DFT results

Q: What does r2SCAN+rVV10 give for FeS (P4/nmm)?
A: The N(E) within ~0.2 eV of E_F is 0.484 states/eV per atom and the mean Fermi velocity ⟨v_F⟩ is 3.421 10⁵ m/s.

Q: What does DFT (PBE) give for a two-dimensional crystal of NbSTe?
A: The N(E) within ~0.2 eV of E_F is 1.155 states/eV per atom.